We ran r2SCAN meta-GGA on Na₅InS₄ in P2₁/m, #11 (at T = 300 K) and found that its a-axis phonon thermal conductivity κ_ph is 0.86 W m-1 K-1, its κ_L along b is 0.97 W m-1 K-1 and its κ_L,c is 0.90 W m-1 K-1.
We ran r2SCAN meta-GGA on AgGeSiP₃ in Cm, #8 (at T = 600 K) and found that its lattice thermal conductivity (k_L) is 4.8 W m-1 K-1, its lattice thermal conductivity κ_pure of isotopically pure material is 4.8 W m-1 K-1, its lattice thermal conductivity κ_L for 100 nm grains is 2.6 W m-1 K-1, its lattice heat diffusivity is 2.4 mm²/s, its C_V per unit volume is 1.98 MJ/(m³ K) and its heat-capacity-weighted mean anharmonic linewidth relative to frequency (%) is 2.5.
When LaZn₂PN₄ in I4̄2m, #121 (at T = 600 K) is calculated with r2SCAN meta-GGA, the lattice thermal conductivity (k_L) is 4.1 W m-1 K-1, the lattice thermal conductivity κ_pure of isotopically pure material is 4.1 W m-1 K-1, the lattice thermal conductivity κ_L for 100 nm grains is 3.0 W m-1 K-1, the lattice heat diffusivity is 1.3 mm²/s, the C_V per unit volume is 3.13 MJ/(m³ K) and the heat-capacity-weighted mean anharmonic linewidth relative to frequency (%) is 3.6.
We ran r2SCAN meta-GGA on PdTiO4 in Cmmm (at 300 K) and found that its a-axis phonon thermal conductivity κ_ph is 13 W m-1 K-1, its κ_L along b is 13 W m-1 K-1 and its κ_L,c is 30 W m-1 K-1.
When Cu₂ZnSnSe₂S₂ in Fmm2, #42 (at T = 300 K) is calculated with r2SCAN meta-GGA, the a-axis phonon thermal conductivity κ_ph is 7.2 W m-1 K-1, the κ_L along b is 8.1 W m-1 K-1 and the κ_L,c is 6.2 W m-1 K-1.
When MnP2O8 in C2/c (at 600 K) is calculated with r2SCAN+U, the a-axis phonon thermal conductivity κ_ph is 6.0 W m-1 K-1, the κ_L along b is 3.8 W m-1 K-1 and the κ_L,c is 2.9 W m-1 K-1.
We ran r2SCAN meta-GGA on SnP2O7 in P21/c (at 300 K) and found that its a-axis phonon thermal conductivity κ_ph is 2.5 W m-1 K-1, its κ_L along b is 2.6 W m-1 K-1 and its κ_L,c is 2.3 W m-1 K-1.
When Ag₂Cr₂RhS₆ in C2/m, #12 (at T = 300 K) is calculated with r2SCAN meta-GGA (remark: metallic, and in good metals electrons carry most of the heat; the lattice part leaves out scattering by electrons, so may be too high), the a-axis phonon thermal conductivity κ_ph is 3.5 W m-1 K-1, the κ_L along b is 3.6 W m-1 K-1 and the κ_L,c is 4.9 W m-1 K-1.
When Sr₃Ga₂N₄ in Pnna, #52 (at T = 600 K) is calculated with r2SCAN meta-GGA, the lattice thermal conductivity (k_L) is 1.6 W m-1 K-1, the lattice thermal conductivity κ_pure of isotopically pure material is 1.6 W m-1 K-1, the lattice thermal conductivity κ_L for 100 nm grains is 1.5 W m-1 K-1, the lattice heat diffusivity is 0.66 mm²/s, the C_V per unit volume is 2.44 MJ/(m³ K) and the heat-capacity-weighted mean anharmonic linewidth relative to frequency (%) is 5.3.
When Gd₃BiO₃ in C2/m, #12 (at T = 300 K) is calculated with r2SCAN meta-GGA, the a-axis phonon thermal conductivity κ_ph is 2.3 W m-1 K-1, the κ_L along b is 3.5 W m-1 K-1 and the κ_L,c is 1.8 W m-1 K-1.
We ran r2SCAN+U on NiCr₂GeO₆ in R3, #146 (at T = 300 K) and found that its a-axis phonon thermal conductivity κ_ph is 24 W m-1 K-1, its κ_L along b is 24 W m-1 K-1 and its κ_L,c is 25 W m-1 K-1.
When calcite-type chromium orthoborate (at T = 300 K) is calculated with r2SCAN+U, the a-axis phonon thermal conductivity κ_ph is 51 W m-1 K-1, the κ_L along b is 51 W m-1 K-1 and the κ_L,c is 46 W m-1 K-1.
We ran r2SCAN meta-GGA on Ba₂ZnO₃ in C2/c, #15 (at T = 300 K) and found that its lattice thermal conductivity (k_L) is 1.9 W m-1 K-1, its lattice thermal conductivity κ_pure of isotopically pure material is 1.9 W m-1 K-1, its lattice thermal conductivity κ_L for 100 nm grains is 1.5 W m-1 K-1, its lattice heat diffusivity is 0.92 mm²/s, its C_V per unit volume is 2.11 MJ/(m³ K) and its heat-capacity-weighted mean anharmonic linewidth relative to frequency (%) is 4.1.
When Ba3CaPdO6 in R-3c (at 600 K) is calculated with r2SCAN meta-GGA, the a-axis phonon thermal conductivity κ_ph is 2.2 W m-1 K-1, the κ_L along b is 2.2 W m-1 K-1 and the κ_L,c is 3.6 W m-1 K-1.
We ran r2SCAN meta-GGA on CuAuS₄ in P2/c, #13 (at T = 600 K) and found that its lattice thermal conductivity (k_L) is 3.1 W m-1 K-1, its lattice thermal conductivity κ_pure of isotopically pure material is 3.1 W m-1 K-1, its lattice thermal conductivity κ_L for 100 nm grains is 2.0 W m-1 K-1, its lattice heat diffusivity is 1.5 mm²/s, its C_V per unit volume is 2.11 MJ/(m³ K) and its heat-capacity-weighted mean anharmonic linewidth relative to frequency (%) is 5.1.
When Ca2PtRhO6 in C2/m (at 300 K) is calculated with r2SCAN meta-GGA, the lattice thermal conductivity (k_L) is 20 W m-1 K-1, the lattice thermal conductivity κ_pure of isotopically pure material is 20 W m-1 K-1, the lattice thermal conductivity κ_L for 100 nm grains is 13 W m-1 K-1, the lattice heat diffusivity is 7.1 mm²/s, the C_V per unit volume is 2.82 MJ/(m³ K) and the heat-capacity-weighted mean anharmonic linewidth relative to frequency (%) is 0.86.